Si(OEt)4 adsorbed on Si(100)-(2×1), with one F on each dimer atom, coverage 0.85 per nm², reacted: split into SiC6H15O3F (with F from the surface, unbound) and C2H5O (on Si), 1 Si-O bond opened / r2SCAN+rVV10 (remark: not checked against measurements; other products may be lower) / ΔE_ads, reactive, from the gas phase (exothermic < 0): -1.10 eV
AlMe2(OiPr) adsorbed on amorphous SiO2 with 4.1 OH per nm², coverage 0.69 per nm², reacted: split into AlC4H10O (on O) and CH3 (on Si), 1 Al-C bond opened / r2SCAN+rVV10 (remark: this method missed its lab check; one small patch, and a learned potential made the glass; counts from the monomer, though the vapour can be largely dimers; the surface is metastable, as it has a lower form; other products may be lower) / ΔE_ads, reactive, from the gas phase (exothermic < 0): -2.31 eV
HCl on alpha-Al2O3(1-102) bearing 4.1 singly coordinated OH and 4.1 bridging OH per nm², coverage 0.82 per nm², reacted: split into Cl (on Al) and H (on O), 1 Cl-H bond opened / rev-vdW-DF2//r2SCAN+rVV10 (remark: not checked against measurements) / ΔE_ads, reactive, from the gas phase (exothermic < 0): -1.86 eV
GaMe3 adsorbed on Ge(100)-(2×1), with one Cl on each dimer atom, coverage 0.78 per nm², reacted: split into GaC2H6Cl (with Cl from the surface, unbound) and CH3 (on Ge), 1 Ga-C bond opened / HSE06-D3//r2SCAN+rVV10 (remark: not checked against measurements; other products may be lower) / ΔE_ads, reactive, from the gas phase (exothermic < 0): -1.54 eV
HBr precursor or reactant on an unpassivated monoclinic HfO2(001) surface, coverage 0.95 per nm², reacted: split into Br (on Hf) and H (on O), 1 Br-H bond opened / RPBE-D3//r2SCAN+rVV10 (remark: not checked against measurements; the surface is metastable, as it has a lower form) / ΔE_ads, reactive, from the gas phase (exothermic < 0): -2.52 eV
SiHCl3 adsorbed on hydroxylated wurtzite ZnO(10-10), with 3.0 terminal OH, 3.0 bridging OH and 3.0 H2O per nm², coverage 0.75 per nm², reacted: split into SiOH2Cl2 (with OH from the surface, unbound) and Cl (on Zn), 1 Si-Cl bond opened / HSE06-D3//r2SCAN+rVV10 (remark: not checked against measurements; other products may be lower) / ΔE_ads, reactive, from the gas phase (exothermic < 0): -1.73 eV
SF6 on clean Ru(0001), coverage 0.99 per nm², reacted: split into SF3 (on Ru) and 3 × F (on Ru), 3 S-F bonds opened / vdW-DF2 (remark: the same calculation in r2SCAN+rVV10 missed its lab check; other products may be lower) / ΔE_ads, reactive, from the gas phase (exothermic < 0): -4.53 eV